Simulation summary

compound  system  method  remark  ground-state C partial charge from intrinsic atomic orbitals [e]
nitrided SiO$_{2}$ film on a 4H-SiC(11$\bar{2}$0) substrate  C atom (bonded to 3 Si at 1.85 to 1.86 Å; 0.0 Å from the defect's centre; 0.8 Å into the 4H-SiC from the interface) at a C dangling bond (backed by three Si) (charge 0; spin moment 1 μB; 0.8 Å into the 4H-SiC from the interface) in a stack  HSE06  one small model of the interface  -0.86